Computed values

Formula & Space group & System & expt. & Functional & Result \\
\hline
monoclinic Bi₃SbS₆ & P2₁/m & missing S atom & - & the study of a defect (r²SCAN+rVV10, against HSE06's band edges) & ΔEf of the defect at midgap under optimal growth conditions for its formation 0.33 eV \\
rutile titania & - & - & bulk modulus 215.5 GPa (rutile, adiabatic, ultrasonic) & r²SCAN+U+rVV10 & bulk modulus B0 240 GPa \\
orthorhombic calcium titanium oxide & Pnma & - & shear modulus 104 GPa (perovskite) & r²SCAN & modulus of rigidity (G) 113 GPa; tensile modulus 283 GPa \\
Cr4Al & I4/m & - & - & r²SCAN & maximum on-site magnetic moment 2.47 μ_B; saturation magnetic polarisation Js 0.00 T; energy gain of the FM state over the most stable alternative spin configuration -303 meV per magnetic atom \\